Simulation summary

DFT (r2SCAN) gives ordered Sr0.5Ca0.5Al2 (F-43m, cubic) a work of adhesion on sapphire(0001) (r2SCAN) of 1.27 J/m^2 and a r2SCAN adhesion-to-cohesion ratio on (0001) sapphire of 0.65.
DFT (r2SCAN) predicts that L12 HfAl3 (Pm-3m, cubic) has a work of adhesion on sapphire(0001) (r2SCAN) of 0.69 J/m^2.
DFT (r2SCAN) predicts that Al (Fm-3m, cubic) has a work of adhesion on sapphire(0001) (r2SCAN) of 0.66 J/m^2.
DFT (r2SCAN) gives HfZr5C5 (C2/m, monoclinic) a work of adhesion on sapphire(0001) (r2SCAN) of 1.22 J/m^2 and a r2SCAN adhesion-to-cohesion ratio on (0001) sapphire of 0.33.